Within DFT (LDA), Ti2S (space group P63/mmc) (on the lattice of Ti2Se) is found to have a density of states within about 0.2 eV of the Fermi level of 0.802 states/eV per atom. Within DFT (PBEsol), CsRbCa2P2 (space group P4mm) is found to have a mean electron mass of 0.27 electron masses. Within DFT (PBEsol), FeInF6 (space group R-3m) (remark: not the ground state) is found to have an energy of formation of -1.9 eV per atom. Ag2ZnSiSSe3 (space group Cm) was studied in GAM, where its mean electron mass equals 0.13 electron masses. Ti2Te3 (space group R-3) was studied in DFT (r2SCAN), where its lattice constant a equals 6.796 Å, its lattice constant c equals 19.01 Å, its density equals 6.271 g/cm³, its mean distance to the nearest neighbour equals 2.779 Å, its shortest distance from Ti to its first shell of neighbours equals 2.778 Å and its longest distance from Ti to its first shell of neighbours equals 3.038 Å. ZrCu3S4 (space group P-43m) was studied in DFT (PBEsol), where its energy of formation equals -0.6 eV per atom. Co5PdPt2 (space group R3m) was studied in SevenNet-l3i5 (machine-learned potential), where its lowest optical phonon at the zone centre (negative if imaginary) equals 31.74 cm⁻¹. Within DFT (PBEsol), Rb2TeSeS4 (space group P1) (-1.2% uniaxial strain along [001]) is found to have a mean electron mass of 0.88 electron masses. Within DFT (PBEsol), a sheet of InBr3 is found to have an electron affinity of 4.2 eV. Hg8S6TeSe (space group Pm) was studied in DFT (PBEsol), where its reflectance at 589 nm equals 30.15 %, its refractive index at 589 nm equals 3.264, its extinction coefficient at 589 nm equals 0.714, its refractive index at 193 nm equals 1.966 and its extinction coefficient at 193 nm equals 1.773. FeMnCo2Pt8 (space group P-31m) was studied in hybrid DFT (HSE06), where its net moment equals 1.2 μB per atom. Within DFT (PBEsol), CaPt2AlSn (space group P4/nmm) is found to have a volume of 20 Å³ per atom.